Crystal & System & Theory & Remark & Result \\
\hline
amorphous Ga$_2$O$_3$ & Ga atom (bonded to 4 O; 3.23 Å from the defect) at an O vacancy with one H 3.0 Å away (charge -1; as H on metal; the missing O was bonded to 3 Ga; the metals nearest to the vacant site are Ga at 1.5 Å, Ga at 1.8 Å, Ga at 2.3 Å, Ga at 3.2 Å and Ga at 3.5 Å) & LAK on r2SCAN geometries & such values missed their lab check; a learned potential made the glass; metals trap two of the electrons & quadrupole coupling C_Q of ⁷¹Ga -18.5 MHz \\
a-In–Ga–Zn–O with cation ratio In:Ga:Zn = 1:4:1 & Ga atom (bonded to 4 O; 3.79 Å from the defect) at an O vacancy (charge 0; the missing O was bonded to 3 In and 1 Ga; nearest metals Ga at 1.6 Å, In at 1.8 Å, In at 2.6 Å, In at 2.7 Å and Ga at 3.2 Å) & HSE06 on r2SCAN geometries & such values missed their lab check; a learned potential made the glass & quadrupole coupling C_Q of ⁷¹Ga 16.3 MHz \\
a-InGaO (In:Ga = 1:5) & Ga atom (neighbours O at 1.84, 1.84 and 1.86 Å; H at 1.67 and 1.93 Å; nearest metal In at 2.91 Å; 1.61 Å from the defect) at an O vacancy holding two H (charge 0; as two H on metals; the missing O was bonded to 1 In and 2 Ga; nearest metals Ga at 1.6 Å, Ga at 2.1 Å, In at 2.4 Å, Ga at 3.2 Å and Ga at 3.6 Å) & r2SCAN meta-GGA & such values missed their lab check; a learned potential made the glass & quadrupole coupling C_Q of ⁷¹Ga 31.4 MHz; field-gradient asymmetry η 0.17 \\
a-GaZnO (Ga:Zn = 1:2) & Ga atom (bonded to 4 O; 3.72 Å from the defect) at an O vacancy (charge +2; the missing O was bonded to 1 Ga and 3 Zn; nearest metals Zn at 2.3 Å, Zn at 2.4 Å, Zn at 2.7 Å, Ga at 3.0 Å and Ga at 3.5 Å) & HSE06 on r2SCAN geometries & such values missed their lab check; a learned potential made the glass & quadrupole coupling C_Q of ⁷¹Ga -21.0 MHz \\